Calculated properties

1. EuGa₂Se₄ (Cccm, no. 66): r2SCAN+rVV10 mean Bader charge (Eu) 1.50 e, mean Bader charge (Ga) 1.07 e, mean Bader charge (Se) -0.91 e
2. KAgB2Br8 (R-3): r2SCAN+rVV10 mean Bader charge (K) 0.88 e, mean Bader charge (Ag) 0.56 e, mean Bader charge (B) 1.50 e, mean Bader charge (Br) -0.56 e
3. Hf₆IrSn (R3̄, no. 148): DFT (r2SCAN) mean Bader charge (Hf) 0.73 e, mean Bader charge (Ir) -2.89 e, mean Bader charge (Sn) -1.49 e
4. U2W2C3 (C2/m): DFT (r2SCAN) mean Bader charge (U) 1.56 e, mean Bader charge (W) 0.92 e, mean Bader charge (C) -1.65 e
5. Mg6IrBi2 (Immm): r2SCAN+rVV10 mean Bader charge (Mg) 1.49 e, mean Bader charge (Ir) -4.41 e, mean Bader charge (Bi) -2.25 e
6. Ca₂YMg₉ (R3̄m, no. 166): DFT (r2SCAN) mean Bader charge (Ca) 1.27 e, mean Bader charge (Y) 1.32 e, mean Bader charge (Mg) -0.11 e
7. K₂GeO₂S (C2/m, no. 12): DFT (r2SCAN) mean Bader charge (K) 0.85 e, mean Bader charge (Ge) 2.07 e, mean Bader charge (O) -1.33 e, mean Bader charge (S) -1.11 e
8. Ba₂YbSbO₆ (Fm3̄m, no. 225): DFT (r2SCAN) mean Bader charge (Ba) 1.58 e, mean Bader charge (Yb) 2.15 e, mean Bader charge (Sb) 3.05 e, mean Bader charge (O) -1.39 e
9. AlCrF₅ (Immm, no. 71): r2SCAN+U mean Bader charge (Al) 2.65 e, mean Bader charge (Cr) 1.65 e, mean Bader charge (F) -0.86 e
10. K2CaP2O6 (C2/m): DFT (r2SCAN) mean Bader charge (K) 0.87 e, mean Bader charge (Ca) 1.66 e, mean Bader charge (P) 3.03 e, mean Bader charge (O) -1.58 e
11. RuAl5 (P-62m): DFT (r2SCAN) mean Bader charge (Ru) -3.84 e, mean Bader charge (Al) 0.77 e
12. Nb2V4Zn3N3 (C2/c): DFT (r2SCAN) mean Bader charge (Nb) 1.12 e, mean Bader charge (V) 1.15 e, mean Bader charge (Zn) -0.57 e, mean Bader charge (N) -1.71 e